Computed values

Mn5Si3-type Si3Zr5 [P63/mcm, #193], element: Zr, temperature: 1500, vacancies: 2; PET-MAD, by classical dynamics (remark: an upper limit); log10 of Zr's tracer diffusion coefficient (or its upper limit) at 1500 K with 2% of its sites empty, in dynamics under a universal potential: -8.44 cm²/s